tetragonal magnesium dicarbide (001) surface (space group #136) / r²SCAN+rVV10 / ionisation energy: 6.39 eV
TeO2 (space group Pbcn), (010) surface / r²SCAN+D4 / ionisation energy: 6.57 eV
monoclinic GaInO5Sn (10-2) surface (space group #10) / DFT (r2SCAN) / ionisation energy: 7.42 eV
chalcopyrite ZnGeSb2 (space group I-42d), (110) surface / r²SCAN+D4 / ionisation energy: 4.73 eV
Cs5CI4 (space group P-1), (101) surface / DFT (r2SCAN) / ionisation energy: 4.14 eV
monoclinic K2O7Se2 (100) surface (space group #15) / DFT (r2SCAN) / ionisation energy: 7.35 eV
monoclinic C2CuF12Fe2GeO4 (100) surface (space group #15) / r²SCAN+rVV10 / ionisation energy: 8.89 eV
monoclinic As3K3Mn2STi (010) surface (space group #8) / r²SCAN+rVV10 / ionisation energy: 2.68 eV